Calculated properties

Compound & Method & Remark & Δz of Sb above the outermost atomic plane (q = +1) [angstrom] & q_Bader(Sb), charge state +1 [e] & N_↑ − N_↓ (q = 0) [μ_B] & Distance from Sb to the nearest Se atom, charge state q = 0 [angstrom] & Δz of Sb above the outermost atomic plane (q = 0) [angstrom] & q_Bader(Sb), charge state 0 [e] \\
\hline
Sb adsorbed on free-standing single-layer GaSe & DFT-HSE06 & such sites, shapes and spins missed their lab check & 2.36 & 0.51 & 3 & 4.22 & 3.61 & 0.02 \\